hybrid DFT (HSE06) run on BaMgAl (space group I4/mmm) (remark: without LO-TO splitting) finished: ω_max(Γ) = 285 cm^-1
BEEF-vdW run on AuGeIn2Sr (space group I4mm, #107) (remark: without LO-TO splitting) finished: ω_max(Γ) = 182 cm^-1
rVV10 run on As2BiSb (space group R3m, #160), -0.5% [1-100] uniaxial strain (remark: without LO-TO splitting) finished: ω_max(Γ) = 202 cm^-1
MACE-MPA-0 (machine-learned potential) run on BMg3N3 (space group P4/mmm, #123) (remark: without LO-TO splitting) finished: ω_max(Γ) = 1762 cm^-1